Calculated properties

reaction Ir(hfac)(CO)₂* → Ir(CF₃C(O)CC(CF₃)O)(CO)₂* + H* on Ir(111) precovered with 4.3 C₂H₅ per nm², 1.61 nm² cell, hfac: hexafluoroacetylacetonate | RPBE//rev-vdW-DF2 (remark: the barrier may be too high, as the path starts above the reactants' lowest state) | transition-state destabilisation relative to the clean surface, both energies referenced to the gas (positive = less stable) 2.72 eV
amorphous Ga-Zn oxide (Ga:Zn = 5:1), Ga atom (bonded to 4 O; 3.47 Å from the defect) at an O vacancy holding one H (charge -1; as H on metal; the missing O was bonded to 3 Ga; nearest metals Ga at 1.5 Å, Ga at 1.5 Å, Ga at 1.8 Å, Ga at 3.3 Å and Ga at 3.5 Å) | LAK on r2SCAN geometries (remark: such values missed their lab check; a learned potential made the glass; metals trap two of the electrons) | nuclear quadrupole coupling constant C_Q of ⁷¹Ga -16.6 MHz
short-circuited Pt(111)/Hf₀.₅Zr₀.₅O₂(111)/Pt(111) capacitor with the film in the ferroelectric Pca2_1 phase, 6 cation planes thick, ordered alloy, fcc Pt strained to fit the film, abrupt single-domain model, polarization counted from cubic fluorite, polarized from bottom to top, with one O vacancy just under cation plane 2 from the bottom (by its place in the cubic fluorite), on a site that is fourfold in the bulk, one per 45 Å², neutral cell | r2SCAN+rVV10 (remark: not checked against measurements; an electrode reconstructed) | d(vacancy–nearest Zr) after relaxation 2.23 angstrom | d(vacancy–nearest O) after relaxation 1.79 angstrom | d(vacancy–nearest Hf) after relaxation 2.07 angstrom
Nb at the Ir/TiN coincidence phase boundary with (111) planes facing each other and Ti-terminated TiN, solute on the most open Ir site, one per 1.02 nm², 16:13 cell match, 13.9° rotation, TiN strain 0.8% and 0.8% | r2SCAN meta-GGA (remark: not checked against measurements; an idealized interface, with no sites tried inside the TiN) | E_seg vs. substitutional solute in bulk Ir (E_seg < 0: segregation favored) 1.58 eV
amorphous gallium-zinc oxide (1:1 Ga:Zn), Ga atom (bonded to 4 O; 3.88 Å from the defect) at interstitial H (charge -1; as H on metal; nearest metals Zn at 1.7 Å, Zn at 1.7 Å, Ga at 3.1 Å, Ga at 3.2 Å and Ga at 3.4 Å) | LAK on r2SCAN geometries (remark: such values missed their lab check; a learned potential made the glass; usually not the lowest form at this charge) | nuclear quadrupole coupling constant C_Q of ⁷¹Ga 21.9 MHz
alpha-calcium fluoride, gallium-for-calcium substitution | G0W0 from r2SCAN + r2SCAN relaxation energies (remark: a charge may not be stable; an unsure finite-size correction; the host's gap may be too narrow; not converged with the cell's size; not checked against measurements) | (3-/-) level relative to the valence band maximum 10.98 eV | (4-/3-) level relative to the valence band maximum 10.96 eV
gas-phase formation of In(CH₃)₂F and SiF₃CH₃ from In(CH₃)₃ and SiF₄ via ligand exchange | CCSD(T)//ωB97X-D3(BJ) (remark: not checked against measurements; its basis overbinds saddles with such heavy atoms, so the barrier is probably too low) | enthalpy barrier at 298 K with respect to the free reactants on the singlet potential energy surface 64.4 kJ mol⁻¹
GaAl3P4 [P-43m], Se on P's site, an ordered alloy, in the growth that favours it most, with chemical potentials relative to the elements of -1.38 eV for Se and -1.04 eV for P | r2SCAN with HSE06 band edges (remark: not checked against measurements) | defect formation energy at the valence band maximum (q = +1) -1.12 eV | energy of defect formation with the Fermi level at the gap centre 0.03 eV
C54-TiSi₂(001), restructured from the clean surface, after adsorbing 3.8 F per nm², reaction HF(g) → F(surface) + 1/2 H2(g), periodic surface cell, 1.57 nm² in area | rev-vdW-DF2//r2SCAN+rVV10 (remark: not checked against measurements; a rebuilt layer, which a real surface needn't reach) | mean energy change of the reaction on going from zero to this coverage -1.75 eV
gas-phase dissociative electron attachment e⁻ + AcOnBu → CH3CH2CH2CH2OCO⁻ + CH3, parent molecule: butyl acetate | CCSD(T)//ωB97X-D3(BJ) (remark: not checked against measurements) | thermodynamic threshold (T = 0 K) 2.57 eV
a shorted capacitor of wurtzite Al0.67Sc0.33N (0001) between Pt(111) electrodes, 8 cation planes thick, ordered alloy with zigzag chains of the rarer cation, fcc Pt strained to fit the film, abrupt single-domain model, polarized from bottom to top, with one added N atom in the layer of cation plane 4 from the bottom, one per 55 Å², neutral cell, planes counted from the interface that the polarization points away from | r2SCAN+rVV10 (remark: not checked against measurements) | layer-projected DOS at the Fermi energy, cation layer 1 0.023 per eV per cation | layer-projected DOS at the Fermi energy, cation layer 2 0.0047 per eV per cation | layer-projected DOS at the Fermi energy, cation layer 3 0.012 per eV per cation | layer-projected DOS at the Fermi energy, cation layer 4 0.066 per eV per cation | layer-projected DOS at the Fermi energy, cation layer 5 0.0090 per eV per cation | layer-projected DOS at the Fermi energy, cation layer 6 0.0018 per eV per cation
amorphous Al2SiO5, reaction Al-O + HCl → Al-Cl + H-O of one molecule with one Al-O bond, at one 1.91 Å bond picked as typical, with the attacked Al bonded to 6 O, and the leaving O to 3 Al at angles of 95° and 164° to the bond | PBE0-D3(BJ) on r2SCAN+rVV10 geometries (remark: the same calculation in r2SCAN+rVV10 missed its lab check on reaction energies; a learned potential made the glass; other bonds change too; the search is unsure in glasses with a metal; the molecule falls apart with no barrier) | reaction energy ΔE referenced to the isolated molecule and the bare glass, negative if favorable 0.78 eV
monoclinic hafnium oxide, sulfur-for-oxygen substitution neighboring an oxygen monovacancy, most stable geometry for each charge state | DD-r2SCAN (remark: not checked against measurements) | P_min (q = 0), lowest principal value of the elastic dipole tensor P_ij (P > 0 for expansion) -5.1 eV | middle principal value of the elastic dipole tensor P_ij at q = 0 (positive = expands the crystal) 4.2 eV | largest principal value of the elastic dipole tensor in charge state 0 (positive for lattice expansion) 21.3 eV
A-lanthanum oxide, fluorine-for-oxygen substitution neighboring a lanthanum monovacancy, charge -3, spin 1/2, on the O site with 4 La at a mean 2.39 Å, about Cs symmetry, nucleus: La with 7 O at 2.37 to 2.80 Å, 3.86 Å from the atom with the most spin | PBEsol on HSE06 geometries (remark: hardly checked against measurements for such a metal; the orbital term is left out, and may be large; the isotropic part lacks core polarization) | ¹³⁹La Fermi contact hyperfine coupling -1.20 MHz | axial component T of the ¹³⁹La A-tensor (A∥ = a_iso + 2T) 4.42 MHz
hydroxylated MgO(111), bridging OH density 13.1/nm², band of the O-H stretch of hydrogen-bonded OH bonded to three Mg (the lower in wavenumber of 2 such; one mode per cell) at the reacting site after the step O-H* + Hf(NMe2)4 → O-Hf(NMe2)3* + HNMe2, computational cell 0.9 nm² in area | r2SCAN+rVV10 (remark: the product may have lower forms) | avg. bond length (stretching bonds) 0.976 angstrom | longitudinal interatomic force constant (Cartesian IFC) of the bond 41.6 eV/Å² | H-bond length d(H···N) 1.91 angstrom
β-Si₃N₄ (0001) facet functionalized with NH₂ at 6.0/nm² and NH at 6.0/nm², N atom (in C6H20N4Ta; bonded to 2 C and Ta; one of 3 alike) of the adsorbed product of the step N-Ta(NMe2)4* + NH3 → N-Ta(NH2)(NMe2)3* + HNMe2 (earlier: Ta(NMe2)5 binds at N-H and loses NMe2 as HNMe2), surface coverage 0.67 nm⁻² | PBEsol ΔSCF on r2SCAN+rVV10 geometries (remark: not checked against measurements; the product may have lower forms) | N 1s core-level shift vs. N bonded to 2 C and Ta in gas-phase Ta(NMe2)5, averaged over 5 such atoms -0.89 eV
pristine wurtzite ZnO(101̄0), etch step *OH + *OH → *O + H2O(g) (H2O forming from OH and a neighbouring OH; once the site has reacted with 2 HF), simulation box with 1.34 nm² in-plane area | RPBE//r2SCAN+rVV10 (remark: not checked against measurements; the initial surface may have a lower form) | reaction energy to separated products 1.79 eV | ΔE to the adsorbed products, before desorption 0.46 eV
amorphous oxide with a metal composition of In:Ga:Zn = 1:3:2, Zn atom (bonded to 5 O at 1.93 to 2.23 Å), undefected host, quenched structure no. 6 | r2SCAN with semicore states (remark: such values missed their lab check; a learned potential made the glass) | C_Q (e²qQ/h) of ⁶⁷Zn -22.6 MHz
CH₃CHI adsorbed on Ru(0001) already carrying 5.9 CH₃ adsorbates per square nanometre, slab area 1.02 × 10⁻¹⁴ cm² per cell | RPBE//rev-vdW-DF2 (remark: the same calculation in rev-vdW-DF2 missed its lab check on clean surfaces; an adsorbed state may be short-lived) | ΔE_f (vs. CH₄(g), HI(g), H₂(g)) 2.71 eV | E_ads − E_ads(clean surface), positive if weaker -0.61 eV
the reaction Mo(PhEt)2* → Mo(cyclo[C(CHCH3)CHCHCHCHCH])(PhEt)* + H* on Mo(110), PhEt: ethylbenzene | harmonic transition-state theory on RPBE//rev-vdW-DF2 (remark: an adsorbate's ring lies on the surface, and has nearly left its metal) | log10 of the reverse rate constant in s⁻¹ at 300 °C, per site at unit coverages -9.9
baddeleyite (zirconia), chlorine-for-oxygen substitution neighboring a scandium-for-zirconium substitution, charge -1, spin 1/2, on the O site with 3 Zr at a mean 2.09 Å, about C1 symmetry, nucleus: Zr with 7 O at 2.03 to 2.30 Å, 4.0 Å from the atom with the most spin | HSE06 hybrid DFT | atomic spin population (Voronoi partitioning) 0.023 electrons | s contribution to the site's PAW-sphere spin magnetisation 0.002 electrons | d-projected spin magnetization within the atom's PAW sphere 0.018 electrons
adsorbate-free In₀.₅Ga₀.₅As(110), etch step *AsH2 + *AsH → *As + AsH3(g) (AsH3 forming from AsH2 and a neighbouring AsH; once the site has reacted with 3 HBr), simulation box with 1.46 nm² in-plane area | r2SCAN+rVV10 (remark: not checked against measurements; a higher saddle may lie on the way; the alloy is an ordered stand-in; the initial surface may have a lower form; the product's form varies between like surfaces) | reverse activation energy relative to the adsorbed products 0.84 eV
cubic boron arsenide [F4̄3m], manganese diffusing interstitially, path: the lowest for long-range travel, charge 0 | HSE06 hybrid DFT (remark: not checked against measurements) | migration energy ΔE_m 1.82 eV | migration volume (positive if pressure raises the barrier) 4.9 Å3 | strain derivative of the migration barrier for biaxial strain in the (001) plane (tensile positive), minimum over orientations -92 meV/% | dE_m/dε for in-plane biaxial strain, (001) plane (ε > 0 in tension, max. over orientations) -31 meV/% | lowest (signed) strain coefficient of the migration energy among orientations, under uniaxial tension along [110] -118 meV/% | largest (most positive) strain coefficient of the migration energy among orientations, under uniaxial tension along [110] 38 meV/%
Ru adatom on single-layer 1T-PtSe₂ | transition-state theory on rev-vdW-DF2 (remark: the same calculation in r2SCAN+rVV10 missed its lab check on barriers; the prefactor is assumed, and may be tenfold off) | rate constant k_hop(25 °C) per path, easiest direction 0.0046 s⁻¹ | rate constant k_hop(100 °C) per path, easiest direction 6.4 s⁻¹ | rate constant k_hop(250 °C) per path, easiest direction 26000 s⁻¹ | rate constant k_hop(400 °C) per path, easiest direction 2.8e+06 s⁻¹